Computed values

Task: estimate the RPBE on rescaled r2SCAN geometries result for C trapped at a vacancy of Rh in RhSi in Pnma (C next to 4 Si and 1 Rh, host Si displaced off the lattice sites) (remark: not checked against measurements).
Answer: vacancy trapping energy of interstitial carbon neglecting zero-point energy (positive when trapping is favorable) 1.67 eV and vacancy trap binding energy for the carbon interstitial (attraction positive, r2SCAN ZPVE included) 1.67 eV